{"formula": "SrZnOTe", "sg": "P63mc", "xc": "r2SCAN", "remark": "signs depend on the cell's orientation", "electro-optic coefficient r33 [pm/V]": 2.84, "electro-optic coefficient r51 [pm/V]": 1.14, "electro-optic coefficient r13 [pm/V]": 0.65}
{"formula": "CaGaIrO6", "sg": "P-31c", "case": "at 600 K", "xc": "r2SCAN", "κ_L ∥ a (within one 100 nm grain) [W/m-K]": 2.2, "lattice thermal conductivity κ_L of an individual 100 nm crystallite along the b axis [W/m-K]": 2.2, "κ_L along c in a single 100 nm grain [W/m-K]": 1.3}
{"formula": "Zn2In2O5", "sg": "P63/mmc", "xc": "r2SCAN", "ε(0)": 13.9}
{"formula": "TmWO4Cl", "sg": "P-1", "xc": "r2SCAN", "optical permittivity ε_opt": 3.40, "lattice contribution to the static dielectric constant": 4.95, "refractive index": 1.84, "refractive index anisotropy (Δn)": 0.066, "reflectivity below the band gap": 0.088, "optical polarizability [Å³ per formula unit]": 12.5}
{"formula": "BaCd2Ge2", "sg": "I4/mmm", "xc": "r2SCAN", "remark": "without LO-TO splitting", "highest optical phonon frequency at Γ [cm-1]": 212}
{"formula": "SrLaFeSnO6", "sg": "Pc", "case": "T = 300 K", "xc": "r2SCAN+U", "lattice thermal conductivity along the a axis [W/m-K]": 4.3, "lattice thermal conductivity κ_l in the b direction [W/m-K]": 3.8, "lattice thermal conductivity along the c axis [W/m-K]": 4.3}
{"formula": "Na2HPO4·H2O", "sg": "P-1", "case": "p-type conduction", "xc": "r2SCAN with spin–orbit coupling", "remark": "The holes are so heavy that they may hop rather than move in bands, which the calculation assumes", "peak τ-scaled power factor σS²/τ at 300 K [×10¹⁰ W/(m K² s)]": 3.3, "peak τ-scaled power factor σS²/τ at 600 K [×10¹⁰ W/(m K² s)]": 2.5, "peak τ-scaled power factor σS²/τ at 900 K [×10¹⁰ W/(m K² s)]": 2.3}
{"formula": "ZnGaAlTe4", "sg": "I-4", "xc": "r2SCAN with spin–orbit coupling", "intrinsic electrical conductivity divided by the relaxation time at 600 K [×10¹⁸ per Ω m s]": 1.8e-05, "intrinsic electrical conductivity divided by the relaxation time at 900 K [×10¹⁸ per Ω m s]": 0.0020}
{"formula": "LiInRh4O8", "sg": "F-43m", "case": "holes", "xc": "r2SCAN with spin–orbit coupling", "remark": "The undoped crystal's own electrons and holes change the coefficient by 10 μV/K or more up to 10¹⁸ per cm³ at 600 K and up to 10²⁰ at 900 K, and the second set's often at heavier doping and lower temperature too. Those values, of which some even have their sign reversed, hang on the gap, and on giving electrons and holes the same relaxation time. r2SCAN usually makes a gap too narrow. HSE06 gives these bands a gap of 2.36 eV", "thermopower at 600 K for a doping level of 1e+18 cm⁻³ [uV/K]": 794, "thermopower at 600 K for a doping level of 1e+19 cm⁻³ [uV/K]": 660, "thermopower at 600 K for a doping level of 1e+20 cm⁻³ [uV/K]": 463, "thermopower at 600 K for a doping level of 1e+21 cm⁻³ [uV/K]": 267}
{"formula": "C11b FeAl2", "xc": "r2SCAN", "iron phonon band centre [cm-1]": 245, "aluminum phonon band centre [cm-1]": 316}
{"formula": "LiBr·H2O", "sg": "Cmcm", "case": "p-type conduction", "xc": "r2SCAN with spin–orbit coupling", "thermopower at 900 K for a doping level of 1e+18 cm⁻³ [uV/K]": 848, "thermopower at 900 K for a doping level of 1e+19 cm⁻³ [uV/K]": 650, "thermopower at 900 K for a doping level of 1e+20 cm⁻³ [uV/K]": 452, "thermopower at 900 K for a doping level of 1e+21 cm⁻³ [uV/K]": 256}
{"formula": "AgPdRhO4", "sg": "Imma", "case": "T = 300 K", "xc": "r2SCAN", "κ_lat [W/m-K]": 6.5, "κ_L (isotopically pure) [W/m-K]": 6.6, "lattice thermal conductivity at a grain size of 100 nm [W/m-K]": 4.9, "lattice thermal diffusivity [mm²/s]": 2.5, "isochoric heat capacity per unit volume [MJ/(m³ K)]": 2.58, "heat-capacity-weighted anharmonic phonon linewidth as a percentage of frequency": 1.4}